First-principles data

Formula; Symmetry; Case; Method; Remark; Result
Mo substituting for Ru at the Σ3 (111)[1-10] symmetric tilt grain boundary in CsCl-type RuAl; -; one solute atom per 0.62 nm²; r2SCAN; not checked against measurements; segregation energy at the most stable site, relative to a substitutional site in bulk RuAl (negative = favorable segregation) -0.77 eV
exchange reaction Pt(CH3)2F4(g) + Al(CH3)3(g) → Pt(CH3)3F3(g) + Al(CH3)2F(g); -; -; transition-state theory with Eckart tunneling on ωB97M-V//ωB97X-D3(BJ); "not checked against measurements; the pair may be trapped as a complex"; "decadic logarithm of the fraction of reactive collisions in the infinite-pressure limit at 100 °C -12.7; decadic logarithm of the fraction of reactive collisions in the infinite-pressure limit at 200 °C -11.4; decadic logarithm of the fraction of reactive collisions in the infinite-pressure limit at 300 °C -10.6; decadic logarithm of the fraction of reactive collisions in the infinite-pressure limit at 400 °C -9.9"
As vacancy near the heterointerface of In0.5Al0.5As grown pseudomorphically on In0.5Ga0.5As(001); -; 5.1 Å into the In0.5Al0.5As from interface 1, at a site bonded to 2 Al + 2 In; r2SCAN; "one site in one model; includes a wider rearrangement of the stack; the same calculation in HSE06 missed its lab check"; U_eff = E(q+1) + E(q−1) − 2E(q) at q = -1 0.56 eV
aqueous cleavage of the Si-Cl bond of Si(OSiH3)3-Cl (a cluster model of SiO2 with leftover Cl) by F⁻; -; 3 further explicit waters, etchant at 1 mol/L, associative path; ωB97M-V/C-PCM//B3LYP-D4; this method missed its lab check; "activation free energy at 25 °C (largest rise from the reactants or any earlier minimum) 34.5 kJ/mol; per-bond log10 TST rate (rate in s⁻¹) for 1 M etchant at T = 25 °C 6.7"
bare MgO(100); -; one impact of a neutral 5 eV H atom, incident along the normal, on a line that passes 1.09 Å from O at the top and 1.11 Å from Mg at the top, slab at 0 K; r2SCAN molecular dynamics; "the total energy wasn't well conserved; one trajectory, not a mean"; "final kinetic energy Ek of the atoms left behind after a 222 fs simulation 2.13 eV; change in potential energy ΔU at the end of the trajectory, t = 222 fs 2.55 eV; energy lost to the surrounding solid (modeled as damping) by the end of the simulation at 222 fs 0.89 eV"
SiO2 on Si(001) (model 2); -; Si dangling bond (backed by three Si, a model of the Pb1 centre) near the interface, 1.1 Å into the Si from interface 2, total charge 0, reaction: Si• + H2O → Si-OH + H; LC-ωPBE; "one path at one site in one model; the released atom ends up bonded, not free; not checked against measurements"; "ΔEIS vs. DB⁰ + H2O(g) 0.22 eV; apparent activation energy relative to the separated neutral dangling bond and gas-phase H2O 1.38 eV; formation energy of the final state from the neutral dangling bond and gas-phase H2O 0.44 eV"
gaseous C3F8; -; name: octafluoropropane; G0W0@ωB97X-D3(BJ)//ωB97X-D3(BJ); not checked against measurements; "EB of occupied level 8 (numbered from the HOMO, degenerate levels grouped) 20.2 eV; EB of occupied level 9 (numbered from the HOMO, degenerate levels grouped) 21.1 eV; EB of occupied level 10 (numbered from the HOMO, degenerate levels grouped) 21.8 eV; EB of occupied level 11 (numbered from the HOMO, degenerate levels grouped) 22.2 eV; EB of occupied level 12 (numbered from the HOMO, degenerate levels grouped) 23.6 eV; EB of occupied level 13 (numbered from the HOMO, degenerate levels grouped) 25.0 eV"
amorphous In-Ga-Zn oxide (In:Ga:Zn = 2:3:1); -; "O atom (of a hydroxyl; neighbours Ga at 2.03 Å (which has 5 O), Ga at 2.05 Å (6 O), Ga at 2.28 Å (6 O); H at 0.978 Å; 0.98 Å from the defect) at interstitial H (charge +1; as a hydroxyl; nearest metals Ga at 2.4 Å, Ga at 2.5 Å, In at 2.7 Å, Ga at 2.9 Å and Ga at 3.0 Å), 1 eV broadening, energy scale calibrated to ZnO's measured peak"; r2SCAN with half a core hole; "such values missed their lab check; a learned potential made the glass"; "O K-edge absorption threshold (taken at a cross-section of 0.25 Mb) 535.07 eV; spectral centroid Ec of the oxygen K-edge absorption in the range 528 to 548 eV 540.37 eV; energy of the 1st of 2 peaks in the oxygen K-edge X-ray absorption spectrum 536.9 eV; O K-edge NEXAFS peak energy (2nd peak out of 2) 540.9 eV"
hydrogenated amorphous silicon carbide (SiC:H) with 42% H (modelled as Si40C44H60); -; reaction Si-Si + H2S → Si-SH + H-Si of one molecule with one Si-Si bond, at one 2.4 Å bond picked for a low transition state, with the attacked Si bonded to 3 C and 1 Si, and the leaving Si to 3 C and 1 Si at angles of 96°, 101° and 118° to the bond; rev-vdW-DF2 on r2SCAN+rVV10 geometries; "barely checked against measurements; the glass is a bond-switching model; other bonds change too; probably about 0.2 eV too low, to judge by coupled cluster on molecules"; "energy of the transition state with respect to the separated reactants (free molecule and glass) 0.89 eV; barrier height from the molecule's lowest-energy configuration adjacent to the bond 1.15 eV"
amorphous HfO2 between TaN(001) electrodes with 4.8 more O per nm²; -; "added O atom (bonded to 4 Ta at 1.99 to 2.07 Å; 3.2 Å into the electrode from the electrode's outer plane) at interstitial O (3.2 Å into the electrode from the electrode's outer plane) in a stack"; r2SCAN ΔSCF; "atoms' shifts narrowly missed their lab check; one small model of the interface; the stack has a lower, rebuilt form; includes a wider rearrangement of the stack"; Fermi-level-referenced O 1s binding energy (calibrated with one measured line) 531.46 eV
Au; Fm-3m; free-standing 0.71 nm thick (111) film, 3 atomic layers, with 6.8 H atoms/nm² adsorbed in an ordered layer on the top face, 300 K, current along [10-1], by projection on atomic spheres; r2SCAN; the adsorbed layer is unstable against desorbing as molecules; "ballistic conductance fraction on the H adatoms 1.6 %; fraction of the ballistic conductance carried by layer 1 from the top 30.3 %; fraction of the ballistic conductance carried by layer 2 from the top 32.3 %; fraction of the ballistic conductance carried by layer 3 from the top 35.8 %"
the reaction Sc(N(CH3)2)3* → Sc(N(CH3)2)2* + N(CH3)2* on Al/Sc-terminated Al3Sc(111) precovered with 3.4 N(CH3)2 per nm²; -; 2.03 nm² cell; harmonic transition-state theory on optB88-vdW//rev-vdW-DF2; "the same calculation in rev-vdW-DF2 missed its lab check on clean surfaces' barriers; the layer rearranges into a higher form than its reference, and a lower one may exist; an adsorbed state may be short-lived; may be too fast, as any rise to the separated fragments isn't counted"; "log10 of the forward rate constant in s⁻¹ at 200 °C 1.5; log10 of the forward rate constant in s⁻¹ at 300 °C 3.5; log10 of the forward rate constant in s⁻¹ at 400 °C 4.9"
ordered GeSe0.75S0.25; P-1; point defect Te_{Se}, an ordered alloy, on the 2i site with 3 Ge neighbours at a mean 2.56 Å; r2SCAN+rVV10 with HSE06 band edges; -; only stable charge state 0.00 e
Si dangling bond with two Si and one O back bonds near the Si(001)/HfO2 interface; -; 0.6 Å into the Si from interface 2, the lower (001) face of Si against HfO2, total charge 0, reaction: among the atoms of Si• + HF, a step that breaks Hf-F and O-Hf and forms Si-F; r2SCAN; "one path at one site in one model; the reactants have a lower arrangement; not checked against measurements"; ΔEIS vs. DB⁰ + HF(g) -0.66 eV
a bilayer of PtSSe (S-Pt-Se from the bottom) on ZrS2 in AbC BaC stacking; -; sites lettered from the bottom, anions in capitals, strained to a common lattice; optB86b-vdW; not checked against measurements; "dipole potential step (upper vacuum relative to lower vacuum) 531.9 mV; rigid-layer shear (C) mode frequency 16.3 cm-1; rigid-layer breathing mode frequency 32.5 cm-1"
RhSi; Pnma; Mn on Si's site; PBEsol on r2SCAN geometries; not checked against measurements; heat of solution of manganese (references: bulk Mn and bulk Si) 2.80 eV
isolated Sb adatom at the B-type step (triangular microfacet) on Hf(0001); -; -; transition-state theory on r2SCAN+rVV10 with PBEsol's prefactor; "this method missed its lab check on barriers; the program warned about an electronic state; the slab's magnetism may be an artefact"; "rate constant k(25 °C) per path for descent of the step by hopping 6.1 s⁻¹; rate constant k(100 °C) per path for descent of the step by hopping 1100 s⁻¹; rate constant k(250 °C) per path for descent of the step by hopping 420000 s⁻¹; rate constant k(400 °C) per path for descent of the step by hopping 1.1e+07 s⁻¹"
Al7BN8; Cm; point defect Fe_{B}, an ordered alloy; HSE06; "less sure for a partly filled d or f shell; a charge may not be stable; the carriers may be the host's own; the host's gap may be too narrow; this method missed its lab check"; "transition level ε(3-/-) measured from the VBM 4.89 eV; transition level ε(3-/-) measured down from the CBM 0.15 eV"
Ta; Im-3m; randomly placed In atoms on Ta sites, 3.0 per 100 lattice sites, atoms at rest, averaged over directions; LDA + Kubo-Greenwood on PBEsol geometries; -; "ρ_res 19.1 μΩ-cm; concentration-normalised residual resistivity of the defects 6.4 μΩ cm per % of sites"
Sb_Ru in a-Ru72B28; -; mean over sites; r2SCAN; "not checked against measurements; a learned potential made the glass; only 1 site gave a value; sites were chosen for an easy hop of the host's atom"; ΔE‡ for the hop into a neighboring Ru vacancy 0.68 eV
5-atom Mg cluster on H-terminated Ru(0001), H in fcc sites at full monolayer coverage; -; lowest heaped or upright form; r2SCAN+rVV10; -; "minimum intra-cluster Mg-Mg bond length 2.80 Å; nearest-neighbor distance to a surface H atom 1.94 Å; net spin magnetization of the cluster by Hirshfeld partitioning 0.0 μB; cluster adhesion energy referenced to the unrelaxed gas-phase cluster in its supported shape (positive means bound) 6.89 eV"
bilayer of BiTeCl (Te-Bi-Cl from the bottom) sliding from AbC AbC to AbC BcA stacking; -; sites lettered from the bottom, anions in capitals; rev-vdW-DF2; not checked against measurements; "a (fixed at the monolayer value) 4.250 Å; change in the electrostatic potential offset (upper vacuum plateau minus lower) 55.7 mV; magnitude of ΔP_2D/2 on switching (out-of-plane dipole per unit area) 0.246 pC/m"
Si2H6/Si(111):Cl, with each top-layer Si bonded to a single Cl; -; coverage 0.87 per nm², reacted: split into SiH3 (on Si) and SiH3Cl (with Cl from the surface, unbound), 1 Si-Si bond opened; r2SCAN+rVV10; "not checked against measurements; other products may be lower"; reaction energy for chemisorption from the gas, with reaction at the surface (negative = exothermic) -0.48 eV
Mn atom dissolved interstitially in amorphous Al2O3; -; charge +3, mean over cells' lowest sites; r2SCAN; a learned potential made the glass; "net Bader charge of Mn 1.77 e; M_tot 4 μB"